Within rev-vdW-DF2, CH3CHOH on CO/Rh(111) at a precoverage of 9.9 CO/nm² (1.01 nm² cell) (remark: includes a transfer of charge that depends on the cell, and is probably overstated) is found to have a net Bader charge on the adsorbate of 0.85 e, a work function change on adsorption of -1.91 eV and a highest harmonic wavenumber of the adsorbate of 3088 cm-1.